First-principles data

monoclinic HfMoSn2S8 [C2/m], ε_biax = +1.5% in the (010) plane, all other strains zero
functional: PBEsol
remark: without LO-TO splitting
top optical phonon: 334 cm-1

tetragonal ZrCr5Ga2 [P-4m2]
functional: vdW-DF-cx
density of states within about 0.2 eV of the Fermi level: 0.914 states/eV per atom